First-principles data

CaAg [Cmcm], r2SCAN structure, axes a < c < b
functional: PBEsol + Boltzmann transport with a constant relaxation time
remark: the same calculation in r2SCAN missed its lab check on Hall coefficients for a constant mean free path; a component's sign depends on the scattering that is assumed
low-field ordinary Hall constant at 295 K for a field applied along the a direction (positive if hole-like): -0.490 ×10⁻¹⁰ m³/C
normal Hall coefficient at 295 K (low field along b, negative for n-type conduction): -0.327 ×10⁻¹⁰ m³/C
ordinary Hall coefficient R0 in the low-field limit (T = 295 K, H ∥ c, negative for electrons): -0.864 ×10⁻¹⁰ m³/C
direction-averaged initial slope dρ_H/dB of the ordinary Hall resistivity at 295 K (negative if electron-like): -0.560 ×10⁻¹⁰ m³/C

LaIrIn2 [No. 63], r2SCAN structure, axes a < c < b
functional: r²SCAN + SOC + Boltzmann transport with a constant mean free path
remark: the same calculation in r2SCAN missed its lab check; the mean Hall coefficient's sign depends on the scattering that is assumed
low-field ordinary Hall constant at 295 K for a field applied along the a direction (positive if hole-like): -6.98 ×10⁻¹⁰ m³/C
normal Hall coefficient at 295 K (low field along b, negative for n-type conduction): 1.05 ×10⁻¹⁰ m³/C
ordinary Hall coefficient R0 in the low-field limit (T = 295 K, H ∥ c, negative for electrons): -2.33 ×10⁻¹⁰ m³/C
direction-averaged initial slope dρ_H/dB of the ordinary Hall resistivity at 295 K (negative if electron-like): -2.75 ×10⁻¹⁰ m³/C

AuBe [P213], r2SCAN structure
functional: r²SCAN + SOC + Boltzmann transport with a constant mean free path
remark: the same calculation in r2SCAN missed its lab check; the mean Hall coefficient's sign depends on the scattering that is assumed
ordinary low-field Hall coefficient RH at 295 K (negative for electrons): 4.25 ×10⁻¹⁰ m³/C

La4MgIr [F-43m], r2SCAN structure
functional: r²SCAN + SOC + Boltzmann transport with a constant relaxation time
remark: the same calculation in r2SCAN missed its lab check on Hall coefficients for a constant mean free path
ordinary low-field Hall coefficient RH at 295 K (negative for electrons): -19.2 ×10⁻¹⁰ m³/C

Rh3P2 [No. 115], r2SCAN structure
functional: r²SCAN + SOC + Boltzmann transport with a constant relaxation time
remark: the same calculation in r2SCAN missed its lab check on Hall coefficients for a constant mean free path; the lattice has imaginary phonons at 295 K in one or more functionals
low-field ordinary Hall constant at 295 K for a field applied along the a direction (positive if hole-like): 0.677 ×10⁻¹⁰ m³/C
ordinary Hall coefficient R0 in the low-field limit (T = 295 K, H ∥ c, negative for electrons): -1.07 ×10⁻¹⁰ m³/C
direction-averaged initial slope dρ_H/dB of the ordinary Hall resistivity at 295 K (negative if electron-like): 0.093 ×10⁻¹⁰ m³/C

CrB-type ZrPd, r2SCAN structure, axes a < c < b
functional: PBEsol + Boltzmann transport with a constant relaxation time
remark: the same calculation in r2SCAN missed its lab check on Hall coefficients for a constant mean free path; the lattice has imaginary phonons at 295 K in one or more functionals
low-field ordinary Hall constant at 295 K for a field applied along the a direction (positive if hole-like): -5.40 ×10⁻¹⁰ m³/C
normal Hall coefficient at 295 K (low field along b, negative for n-type conduction): -0.136 ×10⁻¹⁰ m³/C
ordinary Hall coefficient R0 in the low-field limit (T = 295 K, H ∥ c, negative for electrons): -3.79 ×10⁻¹⁰ m³/C
direction-averaged initial slope dρ_H/dB of the ordinary Hall resistivity at 295 K (negative if electron-like): -3.11 ×10⁻¹⁰ m³/C

ThCr2Si2-type SrCo2Si2 [No. 139], r2SCAN structure
functional: r²SCAN + Boltzmann transport with a constant mean free path
remark: this method missed its lab check; the mean Hall coefficient's sign depends on the scattering that is assumed; the bands' parts of the mean Hall coefficient nearly cancel, so unequal scattering could change even its sign
low-field ordinary Hall constant at 295 K for a field applied along the a direction (positive if hole-like): 3.14 ×10⁻¹⁰ m³/C
ordinary Hall coefficient R0 in the low-field limit (T = 295 K, H ∥ c, negative for electrons): -8.03 ×10⁻¹⁰ m³/C
direction-averaged initial slope dρ_H/dB of the ordinary Hall resistivity at 295 K (negative if electron-like): -0.584 ×10⁻¹⁰ m³/C

Mn5Si3-type Y5Si3, r2SCAN structure
functional: PBEsol + Boltzmann transport with a constant relaxation time
remark: the same calculation in r2SCAN missed its lab check on Hall coefficients for a constant mean free path
low-field ordinary Hall constant at 295 K for a field applied along the a direction (positive if hole-like): -22.9 ×10⁻¹⁰ m³/C
ordinary Hall coefficient R0 in the low-field limit (T = 295 K, H ∥ c, negative for electrons): -35.9 ×10⁻¹⁰ m³/C
direction-averaged initial slope dρ_H/dB of the ordinary Hall resistivity at 295 K (negative if electron-like): -27.2 ×10⁻¹⁰ m³/C

Li2PdGa [No. 216], r2SCAN structure
functional: HSE06 + Boltzmann transport with a constant mean free path
remark: the same calculation in r2SCAN missed its lab check; the mean Hall coefficient's sign depends on the scattering that is assumed
ordinary low-field Hall coefficient RH at 295 K (negative for electrons): -0.050 ×10⁻¹⁰ m³/C

ZrTiAs [No. 139], r2SCAN structure
functional: LAK + Boltzmann transport with a constant relaxation time
remark: the same calculation in r2SCAN missed its lab check on Hall coefficients for a constant mean free path; so anisotropic that a polycrystal's value can lie far from the mean
low-field ordinary Hall constant at 295 K for a field applied along the a direction (positive if hole-like): 19.5 ×10⁻¹⁰ m³/C
ordinary Hall coefficient R0 in the low-field limit (T = 295 K, H ∥ c, negative for electrons): 1.25 ×10⁻¹⁰ m³/C
direction-averaged initial slope dρ_H/dB of the ordinary Hall resistivity at 295 K (negative if electron-like): 13.4 ×10⁻¹⁰ m³/C

YCd3 [No. 225], r2SCAN structure
functional: PBEsol + Boltzmann transport with a constant mean free path
remark: the same calculation in r2SCAN missed its lab check
ordinary low-field Hall coefficient RH at 295 K (negative for electrons): -4.40 ×10⁻¹⁰ m³/C

Hf2Ge [No. 140], r2SCAN structure
functional: LAK + Boltzmann transport with a constant relaxation time
remark: the same calculation in r2SCAN missed its lab check on Hall coefficients for a constant mean free path; so anisotropic that a polycrystal's value can lie far from the mean
low-field ordinary Hall constant at 295 K for a field applied along the a direction (positive if hole-like): 2.71 ×10⁻¹⁰ m³/C
ordinary Hall coefficient R0 in the low-field limit (T = 295 K, H ∥ c, negative for electrons): 21.5 ×10⁻¹⁰ m³/C
direction-averaged initial slope dρ_H/dB of the ordinary Hall resistivity at 295 K (negative if electron-like): 8.99 ×10⁻¹⁰ m³/C

C15 YIr2 [No. 227], r2SCAN structure
functional: r²SCAN + SOC + Boltzmann transport with a constant mean free path
remark: the same calculation in r2SCAN missed its lab check; the mean Hall coefficient's sign depends on the scattering that is assumed
ordinary low-field Hall coefficient RH at 295 K (negative for electrons): -0.192 ×10⁻¹⁰ m³/C

SrNi2Ge [No. 194], r2SCAN structure
functional: LAK + Boltzmann transport with a constant relaxation time
remark: the same calculation in r2SCAN missed its lab check on Hall coefficients for a constant mean free path; so anisotropic that a polycrystal's value can lie far from the mean
low-field ordinary Hall constant at 295 K for a field applied along the a direction (positive if hole-like): -0.670 ×10⁻¹⁰ m³/C
ordinary Hall coefficient R0 in the low-field limit (T = 295 K, H ∥ c, negative for electrons): 1.04 ×10⁻¹⁰ m³/C
direction-averaged initial slope dρ_H/dB of the ordinary Hall resistivity at 295 K (negative if electron-like): -0.101 ×10⁻¹⁰ m³/C

Pd3As [No. 82], r2SCAN structure
functional: r²SCAN + SOC + Boltzmann transport with a constant mean free path
remark: the same calculation in r2SCAN missed its lab check; the mean Hall coefficient's sign depends on the scattering that is assumed; so anisotropic that a polycrystal's value can lie far from the mean
low-field ordinary Hall constant at 295 K for a field applied along the a direction (positive if hole-like): 0.785 ×10⁻¹⁰ m³/C
ordinary Hall coefficient R0 in the low-field limit (T = 295 K, H ∥ c, negative for electrons): -5.89 ×10⁻¹⁰ m³/C
direction-averaged initial slope dρ_H/dB of the ordinary Hall resistivity at 295 K (negative if electron-like): -1.44 ×10⁻¹⁰ m³/C

ZrCu5 [F-43m], r2SCAN structure
functional: r²SCAN + Boltzmann transport with a constant mean free path
remark: this method missed its lab check; the mean Hall coefficient's sign depends on the scattering that is assumed
ordinary low-field Hall coefficient RH at 295 K (negative for electrons): 0.503 ×10⁻¹⁰ m³/C

LaPdHg [No. 189], r2SCAN structure
functional: LAK + Boltzmann transport with a constant mean free path
remark: the same calculation in r2SCAN missed its lab check
low-field ordinary Hall constant at 295 K for a field applied along the a direction (positive if hole-like): -0.263 ×10⁻¹⁰ m³/C
ordinary Hall coefficient R0 in the low-field limit (T = 295 K, H ∥ c, negative for electrons): -0.750 ×10⁻¹⁰ m³/C
direction-averaged initial slope dρ_H/dB of the ordinary Hall resistivity at 295 K (negative if electron-like): -0.426 ×10⁻¹⁰ m³/C

Ba3CrN3 [No. 176], r2SCAN structure
functional: LAK + Boltzmann transport with a constant mean free path
remark: the same calculation in r2SCAN missed its lab check; the structure isn't fully relaxed; a component's sign depends on the scattering that is assumed; so anisotropic that a polycrystal's value can lie far from the mean; numerically unsure, as it hardly conducts in one direction
low-field ordinary Hall constant at 295 K for a field applied along the a direction (positive if hole-like): -3.52 ×10⁻¹⁰ m³/C
ordinary Hall coefficient R0 in the low-field limit (T = 295 K, H ∥ c, negative for electrons): 535 ×10⁻¹⁰ m³/C
direction-averaged initial slope dρ_H/dB of the ordinary Hall resistivity at 295 K (negative if electron-like): 176 ×10⁻¹⁰ m³/C

Zr5Sn3Si [No. 193], r2SCAN structure
functional: r²SCAN + SOC + Boltzmann transport with a constant mean free path
remark: the same calculation in r2SCAN missed its lab check; so anisotropic that a polycrystal's value can lie far from the mean
low-field ordinary Hall constant at 295 K for a field applied along the a direction (positive if hole-like): -1.41 ×10⁻¹⁰ m³/C
ordinary Hall coefficient R0 in the low-field limit (T = 295 K, H ∥ c, negative for electrons): -2.12 ×10⁻¹⁰ m³/C
direction-averaged initial slope dρ_H/dB of the ordinary Hall resistivity at 295 K (negative if electron-like): -1.65 ×10⁻¹⁰ m³/C

B2 AuZn [No. 221], r2SCAN structure
functional: HSE06 + Boltzmann transport with a constant mean free path
remark: the same calculation in r2SCAN missed its lab check; the lattice has imaginary phonons at 295 K in one or more functionals
ordinary low-field Hall coefficient RH at 295 K (negative for electrons): 0.462 ×10⁻¹⁰ m³/C

Nb7Ru6B8 [No. 175], r2SCAN structure
functional: PBEsol + Boltzmann transport with a constant relaxation time
remark: the same calculation in r2SCAN missed its lab check on Hall coefficients for a constant mean free path; a component's sign depends on the scattering that is assumed; so anisotropic that a polycrystal's value can lie far from the mean
low-field ordinary Hall constant at 295 K for a field applied along the a direction (positive if hole-like): -2.10 ×10⁻¹⁰ m³/C
ordinary Hall coefficient R0 in the low-field limit (T = 295 K, H ∥ c, negative for electrons): -44.0 ×10⁻¹⁰ m³/C
direction-averaged initial slope dρ_H/dB of the ordinary Hall resistivity at 295 K (negative if electron-like): -16.1 ×10⁻¹⁰ m³/C

cubic rhenium trioxide [No. 221], r2SCAN structure
functional: LAK + Boltzmann transport with a constant relaxation time
remark: the same calculation in r2SCAN missed its lab check on Hall coefficients for a constant mean free path
ordinary low-field Hall coefficient RH at 295 K (negative for electrons): -2.49 ×10⁻¹⁰ m³/C

LuNi4B [No. 191], r2SCAN structure
functional: HSE06 + Boltzmann transport with a constant relaxation time
remark: the same calculation in r2SCAN missed its lab check on Hall coefficients for a constant mean free path; a component's sign depends on the scattering that is assumed; so anisotropic that a polycrystal's value can lie far from the mean
low-field ordinary Hall constant at 295 K for a field applied along the a direction (positive if hole-like): 2.33 ×10⁻¹⁰ m³/C
ordinary Hall coefficient R0 in the low-field limit (T = 295 K, H ∥ c, negative for electrons): 3.48 ×10⁻¹⁰ m³/C
direction-averaged initial slope dρ_H/dB of the ordinary Hall resistivity at 295 K (negative if electron-like): 2.71 ×10⁻¹⁰ m³/C

L10 CuAu [P4/mmm], r2SCAN structure
functional: PBEsol + Boltzmann transport with a constant relaxation time
remark: the same calculation in r2SCAN missed its lab check on Hall coefficients for a constant mean free path; the lattice has imaginary phonons at 295 K in one or more functionals
low-field ordinary Hall constant at 295 K for a field applied along the a direction (positive if hole-like): -0.540 ×10⁻¹⁰ m³/C
ordinary Hall coefficient R0 in the low-field limit (T = 295 K, H ∥ c, negative for electrons): -0.269 ×10⁻¹⁰ m³/C
direction-averaged initial slope dρ_H/dB of the ordinary Hall resistivity at 295 K (negative if electron-like): -0.450 ×10⁻¹⁰ m³/C